Simulation summary

r²SCAN gives the Hf_La–H_i pair in hexagonal La2O3 (space group P-3m1) (charge +2, C1 symmetry, local vibrational mode: the highest of 3 found about its light atoms, mainly a stretch of O-H) (remark: rough, as the stretch pulls hard on its neighbours) a change in harmonic wavenumber upon deuteration at the defect's H site of -858.6 cm⁻¹, a harmonic H/D frequency ratio with the defect's H replaced by D of 1.370 and a ¹⁶O → ¹⁸O isotope shift of the harmonic frequency for an O atom 0.99 Å from the defect H atom of -11.3 cm⁻¹.
r²SCAN predicts that the P_N–N_i pair in wurtzite GaN (space group P6_3mc) (charge 0, Cs symmetry, local vibrational mode: the highest of 4, shared by the defect's N and P) has an isotopic shift in harmonic frequency on replacing the defect's ¹⁴N with ¹⁵N of -22.6 cm⁻¹.
r²SCAN gives the P_C–Si_C pair in 4H-CSi (4H polytype, charge +1, Cs symmetry, local vibrational mode: the 3rd highest of 3, mainly a stretch of Si-Si, in a phonon gap) (remark: its lab check passed, but had no case like this) a harmonic vibrational frequency shift on substituting ³⁰Si for the defect's ²⁸Si of -8.0 cm⁻¹ and a ²⁸Si→³⁰Si isotope shift of the harmonic frequency at one Si atom 2.15 Å from the defect's Si of -6.8 cm⁻¹.